First-principles data

At the r²SCAN level, Al6La [P4/nbm] shows an average volume per atom of 20.6 Å³/atom.